First-principles data

lead squarate (PbC4O4) (I41/amd, no. 141) was studied in r2SCAN+rVV10, where its calculated largest spacing between adjacent energy levels near the Fermi level equals 3.263 eV and its calculated ε(lowest unoccupied) − ε(highest occupied) equals 3.263 eV.
A neutral Ga vacancy in Hf3Ta2Ga3 (P-31m) (48-atom cell, from the pure elements) was studied in hybrid DFT (HSE06) (remark: doubtful: it includes the strain energy of another functional's geometry), where its defect formation energy equals 3.98 eV.
Within PET-OMAD-S (machine-learned potential), a neutral Sn interstitial in Sn3Ge5Se3Te5 (Pm) (32-atom cell, from the pure elements) is found to have a defect formation energy of 0.79 eV.
A two-dimensional (2D) nanosheet of AgGaP2S6 (C2, no. 5) (1 monolayer) was studied in N12-SX, where its E_vac − E_CBM equals 3.91 eV.
Within DFT (PBEsol), ZrMo3C2N2 (C2/m, no. 12) is found to have a Debye temperature from elastic wave velocities of 719.8 K.
Within TM, Sr2Pd3 (Cmce) (remark: doubtful: it includes the strain energy of another functional's geometry) is found to have an enthalpy of formation of -0.48 eV per atom.
Within hybrid DFT (HSE06), a (010)-oriented B4NP2As surface (Cm, no. 8) (thickness t = 7.6 Å) is found to have an E_vac − E_VBM of 5.98 eV.
a (010)-oriented Li3Tl2Br5 surface (C2/m, no. 12) (thickness t = 6.3 Å) was studied in hybrid DFT (HSE06), where its calculated minimum direct energy gap equals 4.176 eV.
Within hybrid DFT (HSE06), chromium substituting for magnesium (CrMg) in antifluorite magnesium silicide (1 in every 32 substituted) is found to have a calculated largest spacing between adjacent energy levels near the Fermi level of 0.271 eV, a calculated ε(lowest unoccupied) − ε(highest occupied) of 0.000 eV, a net spin magnetic moment per cell of 4 μB and a largest atomic spin magnetic moment of 3.924 μB. When undoped Mg2Si (cubic, Fm-3m) is measured, the band gap is 0.77 eV.
Within rVV10, ordered W0.6Mo0.4SSe (Cm, no. 8) is found to have a direction-averaged hole mass mh (harmonic mean) of 0.821 mₑ.
a (001)-oriented pyroxene SrCoGe2O6 surface (thickness t = 5.3 Å) was studied in HSE12 (remark: doubtful: the result may have an error that comes from the set-up or the analysis), where its largest atomic spin magnetic moment equals 2.674 μB.
CuSO4 (P21/m) was studied in rVV10 (remark: not the ground state), where its direction-averaged hole mass mh (harmonic mean) equals 2.320 mₑ and its largest atomic spin magnetic moment equals 0.601 μB. In the lab, CuSO4 (CuSO4 type, Pnma) shows an ordered moment of 0.8 μB (for Cu, neutron diffraction).
Within r2SCAN+D3(BJ), the neutral molybdenum vacancy (VMo) in HfMoAs (P31m, no. 157) (27-atom simulation cell) is found to have an electronic density of states near the Fermi level (within about 0.4 eV) of 0.454 states/eV per atom.
a (100)-oriented Na3GaI4 surface (I4/mmm, no. 139) (thickness t = 16.0 Å) was studied in WC (remark: doubtful: it includes the strain energy of another functional's geometry), where its surface energy σ equals 0.14 J/m².
Within r2SCAN+SOC, TaWMo2 (P4/mmm, no. 123) is found to have an electronic density of states near the Fermi level (within about 0.2 eV) of 0.444 states/eV per atom and an average Fermi velocity of 6.860 10⁵ m/s.
a (100)-oriented VCr7 surface (I4/mmm, no. 139) (thickness t = 4.0 Å) was studied in hybrid DFT (HSE06), where its workfunction equals 4.74 eV.
Ba3SbClBr2 (P4/mmm, no. 123) was studied in PET-MAD-S 1.6 (machine-learned potential), where its average volume per atom equals 43.6 Å3/atom.
Within BLYP, the neutral strontium vacancy (VSr) in SrAu2AgZn2 (P-3m1, no. 164) (36-atom simulation cell) (remark: doubtful) is found to have an electronic density of states near the Fermi level (within about 0.4 eV) of 0.370 states/eV per atom.
The (10-11) surface of Pt3Ag2 (R-3m) (7.2 Å film) was studied in DFT (r2SCAN), where its electronic density of states near the Fermi level (within about 0.2 eV) equals 1.021 states/eV per atom.
Within HSE06+D3(BJ), Hf2ZrTiAsS7 (P1, no. 1) (distant dopant pair) is found to have a calculated largest spacing between adjacent energy levels near the Fermi level of 0.662 eV and a calculated ε(lowest unoccupied) − ε(highest occupied) of 0.000 eV.
Within DFT (r2SCAN), a neutral Ti vacancy in K2TiRuO6 (Fm-3m) (40-atom cell) is found to have an average nearest-neighbor outward relaxation at the defect site of 0.198 Å and a max. displacement of host atoms of 0.249 Å.
Within PBEsol+DMFT, the neutral silicon vacancy (Vac_Si) (site 3 of 3) in VNi2Si3 (P-4m2, no. 115) (24-atom simulation cell) is found to have a largest persistent d-electron local moment in the paramagnet of 0.876 μB and a largest instantaneous d-shell magnetic moment of 2.038 μB.
Lu substituting for Mn in Heusler Co2MnGa (Fm-3m) (1 in 8) was studied in DFT (r2SCAN), where its substitutional energy equals 0.74 eV.
Gold substituting for zinc (AuZn) in Mg2Cu3Zn (P63/mmc, no. 194) (1 in every 6 substituted) was studied in DFT (r2SCAN), where its length of lattice vector a equals 5.016 Å, its unit cell dimension c equals 8.007 Å, its average nearest-neighbor distance at the 6-coordinate dopant site equals 2.577 Å and its per-atom volume change ΔV/V0 equals 0.983 %.